HfMoCN in P3m1 by r²SCAN -> a-axis lattice constant 2.991 Å, unit-cell edge length c 5.760 Å, mass density 11.18 g/cm³, mean nearest-neighbor separation 2.212 Å